First-principles data

Task: estimate the DFT (PBEsol) result for Zr7Te (space group Fm-3m, cubic).
Answer: density of states within about 0.4 eV of the Fermi energy 1.154 states/eV per atom

Q: What does r2SCAN meta-GGA give for TaNb3S8 (space group R-3m, rhombohedral)?
A: The density of states within about 0.4 eV of the Fermi energy is 0.502 states/eV per atom.

Q: What does HSE06 hybrid DFT give for substitutional sulfur on the nitrogen site (S_N) (next to 6 Ti) in Ti2V2AlN3 (space group P63/mmc, hexagonal) (16.7% S)?
A: The density of states within about 0.4 eV of the Fermi energy is 0.405 states/eV per atom.

Task: estimate the SG4 result for substitutional gallium on the aluminum site (Ga_Al) in IrCuAl2 (space group Fm-3m, cubic) (1 in 16).
Answer: density of states within about 0.4 eV of the Fermi energy 0.376 states/eV per atom

Q: What does HSE06 hybrid DFT give for Al8C3N4 (space group R-3m)?
A: The density of states within about 0.4 eV of the Fermi energy is 0.064 states/eV per atom.

Q: What does OFR2 give for a neutral fluorine interstitial defect (F_i) in CrMn3S6 (space group R-3, rhombohedral) (30-atom cell)?
A: The density of states within about 0.4 eV of the Fermi energy is 0.537 states/eV per atom, the spin polarization near EF is -19.50 %, the cell spin magnetic moment is 15.4 Bohr magnetons and the largest single-site spin moment (m_max) is 2.846 Bohr magnetons.

Task: estimate the DFT (PBEsol) result for ScHfPt4Si2 (space group Amm2, orthorhombic).
Answer: density of states within about 0.4 eV of the Fermi energy 0.335 states/eV per atom, Hill shear modulus 88.11 GPa, polycrystalline Young's modulus (Hill) 231.8 GPa and ν (Hill average) 0.316

Q: What does AM05 give for Ga substituting for Sn in AgSn2 (space group I4/mmm) (1 in 18)?
A: The density of states within about 0.4 eV of the Fermi energy is 0.388 states/eV per atom.

Task: estimate the WC result for rock-salt ScSe.
Answer: density of states within about 0.4 eV of the Fermi energy 0.660 states/eV per atom

Q: What does HISS give for a neutral Cu vacancy in Ti2CuAl3 (space group R-3m) (48-atom cell)?
A: The density of states within about 0.4 eV of the Fermi energy is 0.579 states/eV per atom.

Q: What does MGGAC give for YFe2SiP (space group I4mm, tetragonal)?
A: The density of states within about 0.4 eV of the Fermi energy is 0.563 states/eV per atom.

Q: What does TM give for Ta2Co3Ni3Al4 (space group I4/mmm, tetragonal) (remark: doubtful: the average over energy may be far from the value at the Fermi level itself, and can even change the other way)?
A: The density of states within about 0.4 eV of the Fermi energy is 0.674 states/eV per atom.

Task: estimate the r2SCAN meta-GGA result for La2Zn3AlGe4 (space group C222, orthorhombic).
Answer: density of states within about 0.4 eV of the Fermi energy 0.358 states/eV per atom

Task: estimate the r2SCAN meta-GGA result for Zr6Ru5Pd (space group C2/m, monoclinic).
Answer: density of states within about 0.4 eV of the Fermi energy 0.535 states/eV per atom

Q: What does HSE06 hybrid DFT give for Cu substituting for Zn in CoPtZn2 (space group Fm-3m) (1 in 16)?
A: The density of states within about 0.4 eV of the Fermi energy is 0.272 states/eV per atom.

Task: estimate the HSE06 hybrid DFT result for substitutional selenium on the bismuth site (Se_Bi) in Sr2Ti2Bi2OF2 (space group Fmmm, orthorhombic) (1 in 8) (remark: doubtful: the cells may differ in a second way, such as a distortion that only some of them made, so their differences needn't come from the stated change).
Answer: density of states within about 0.4 eV of the Fermi energy 0.142 states/eV per atom

Task: estimate the vdW-DF2 result for a neutral rhodium vacancy (V_Rh) in Rh6SnSb (space group Fm-3m, cubic) (32-atom cell).
Answer: density of states within about 0.4 eV of the Fermi energy 1.035 states/eV per atom

Q: What does DFT (PBEsol) give for a neutral In-on-Pd antisite in Zr2PtPdCu2In2 (space group P-4m2) (32-atom cell)?
A: The density of states within about 0.4 eV of the Fermi energy is 0.315 states/eV per atom.

Task: estimate the r2SCAN meta-GGA result for substitutional phosphorus on the bismuth site (P_Bi) in Pd3AuBi2Sb6 (space group R-3, rhombohedral) (1 in 8).
Answer: density of states within about 0.4 eV of the Fermi energy 0.376 states/eV per atom

Q: What does r2SCAN meta-GGA give for substitutional platinum on the copper site (Pt_Cu) in Ca2CuO3 (space group Immm, orthorhombic) (11.1% Pt)?
A: The density of states within about 0.4 eV of the Fermi energy is 0.110 states/eV per atom.

Q: What does DFT (PBEsol) give for SrMgIrO6 (space group P312)?
A: The density of states within about 0.4 eV of the Fermi energy is 0.539 states/eV per atom.

Task: estimate the DFT (PBEsol) result for Pb substituting for Sn (site 2 of 2) in CuSn2Sb3 (space group Cc) (1 in 12).
Answer: density of states within about 0.4 eV of the Fermi energy 0.196 states/eV per atom

Task: estimate the MS0 result for a neutral Ti-on-Ir antisite in Ti3Ir2Ge3 (space group P-62m) (24-atom cell) (remark: doubtful: the average over energy may be far from the value at the Fermi level itself, and can even change the other way).
Answer: density of states within about 0.4 eV of the Fermi energy 0.625 states/eV per atom

Q: What does optB86b-vdW give for substitutional germanium on the niobium site (Ge_Nb) in L12 NbRu3 (space group Pm-3m, cubic) (25% Ge)?
A: The density of states within about 0.4 eV of the Fermi energy is 1.131 states/eV per atom.

Q: What does BLYP give for Sr2Ni4MgZn5 (space group Cmmm, orthorhombic)?
A: The density of states within about 0.4 eV of the Fermi energy is 0.537 states/eV per atom and the E_mix (ref. SrNi2Zn3 and SrNi2Mg3, both P6/mmm) is -6.357 meV per atom.

Task: estimate the DFT (PBEsol) result for a neutral zinc vacancy (V_Zn) (site 2 of 3) in Ba4PdZn3 (space group Pmm2, orthorhombic) (32-atom cell).
Answer: density of states within about 0.4 eV of the Fermi energy 0.886 states/eV per atom

Task: estimate the HSE06 hybrid DFT result for a neutral native ruthenium interstitial (Ru_i) in CsRu2As2 (space group I4/mmm, tetragonal) (25-atom cell).
Answer: density of states within about 0.4 eV of the Fermi energy 0.491 states/eV per atom

Task: estimate the v2-sregTM result for a neutral helium interstitial defect (He_i) in SrCuGe (space group P-6m2, hexagonal) (24-atom cell) (remark: doubtful).
Answer: density of states within about 0.4 eV of the Fermi energy 0.528 states/eV per atom

Q: What does LAK give for MgRuO4 (space group I41/a, tetragonal)?
A: The density of states within about 0.4 eV of the Fermi energy is 0.212 states/eV per atom, the spin polarization near EF is 69.94 % and the largest single-site spin moment (m_max) is 1.106 Bohr magnetons.

Q: What does SCAN+rVV10 give for a neutral oxygen interstitial defect (O_i) in TaNb2Rh3 (space group P4/mmm, tetragonal) (24-atom cell)?
A: The density of states within about 0.4 eV of the Fermi energy is 0.689 states/eV per atom.

Task: estimate the HSE06 hybrid DFT result for HgMoNiIr (space group I4/mmm, tetragonal).
Answer: density of states within about 0.4 eV of the Fermi energy 0.438 states/eV per atom, Hill shear modulus 77.74 GPa, polycrystalline Young's modulus (Hill) 206.9 GPa, max. Γ phonon freq. (computed cell) 235.9 cm-1, E_mix (ref. HgMoIr2 and HgMoNi2, both P4/mmm) -13.07 meV per atom and ν (Hill average) 0.331

Q: What does DFT-LDA give for TiV5CrMo (space group Immm, orthorhombic)?
A: The density of states within about 0.4 eV of the Fermi energy is 1.480 states/eV per atom.